Computed values

LaPd2Ga (R-3m), Zn substituting for Ga, 1 in 8 | r²SCAN | energy of substitution: 0.36 eV
SnCaBa(010) surface (Pnma, #62), 10.5 Å slab | r2SCAN+SOC | VBM depth below vacuum: 2.93 eV
Al$_{4}$CuAgNi$_{2}$ (Pmm2, #25) | r²SCAN | cell volume per atom: 13.4 Å³ per atom
CrB-type NiB(001) surface, 10.4 Å slab | PBEsol | specific surface energy: 2.82 J m⁻²
Co$_{4}$Fe$_{8}$SiGe$_{3}$ (P-43m, #215) | PBEsol | magnetic moment: 1.24 μ_B/atom
ScHfIrPd (F-43m), (110) surface, 6.9 Å film | HSE06 | electron work function: 3.96 eV
Ga$_{2}$AuMg$_{2}$ (C2/m, #12), point defect Ag$_{Mg}$ (9-fold site), 1 out of 12 | PBEsol | energy of substitution: 0.67 eV
LaNiBi (F-43m) | PBEsol+DMFT | maximum long-time d-shell magnetic moment in the paramagnetic phase: 0.016 Bohr magnetons | largest equal-time local magnetic moment of any d shell: 0.956 Bohr magnetons
W$_{5}$Ta$_{2}$(0001) surface (R-3m, #166), 12.9 Å slab | LDA | DOS within ~0.2 eV of E$_{F}$: 0.666 states/eV per atom
W$_{2}$NbS$_{4}$Te$_{2}$ (Cm, #8), two-dimensional (2D) nanosheet, layer count 1 | HSEsol | calculated band gap: 0.00 eV
TiLi$_{2}$O$_{3}$(010) surface (C2/c, #15), 4.3 Å slab | PBEsol | specific surface energy: 2.33 J m⁻²
MgZn5S4Se2 (P3m1), neutral Zn vacancy (site 5 of 5), 36-atom cell, from the pure elements | r²SCAN | formation energy E$_{f}$: 4.62 eV
FeCo2Pt (I-4m2) | PET-OMat-S (machine-learned potential) | minimum optical phonon frequency ω$_{min}$ at the Γ point (imaginary modes negative): 125.7 cm^-1
In$_{2}$AgSc$_{3}$ (P4/mmm, #123) | PBEsol | calculated band gap: 0.00 eV
PdLa$_{3}$, (100)-oriented slab, thickness of about 7 Å, with substitution of the outermost La by Y | BEEF-vdW | calculated band gap: 0.00 eV
NiCo$_{2}$Pt$_{12}$ (I4/m, #87) | SevenNet-l3i5 (machine-learned potential) | bulk elastic modulus: 257 GPa
chalcopyrite ZnSiAs2 (I-42d), Nb substituting for Zn, 10% Nb | HISS | calculated ε(lowest unoccupied) − ε(highest occupied): 0.796 eV | total magnetic moment per cell: 1 Bohr magnetons | largest single-site spin moment (m$_{max}$): 0.672 Bohr magnetons
B2 GaCo (Pm-3m, #221), point defect Ca$_{Co}$, 1 out of 16 | PBEsol+DMFT | maximum long-time d-shell magnetic moment in the paramagnetic phase: 0.268 Bohr magnetons | largest equal-time local magnetic moment of any d shell: 1.388 Bohr magnetons
GeSiCSn (Pm, #6), neutral point defect V$_{Ge}$ (next to 3 Si and 1 Sn), 32 atoms per supercell, pure elements as reference | PET-OMat-S (machine-learned potential) | formation energy E$_{f}$: 1.24 eV
TiTe (Pnma, #62), point defect Br$_{Te}$, 1 out of 16 | PBEsol | DOS within ~0.4 eV of E$_{F}$: 0.721 states/eV per atom
Au5Sn (R32), Ga substituting for Au (next to 9 Au and 3 Sn), 1 in 20 | PBEsol (remark: doubtful) | energy of substitution: -0.12 eV
Bi$_{2}$PbTe$_{4}$ (C2/m, #12) | GFN1-xTB (tight binding) | cell volume per atom: 30.3 Å³ per atom
Y2SSeH2 (P-3m1) | HISS | calculated band gap: 3.25 eV
AgRhMg$_{6}$(100) surface (I4/mmm, #139), 6.8 Å slab | sX-LDA | electron work function: 3.87 eV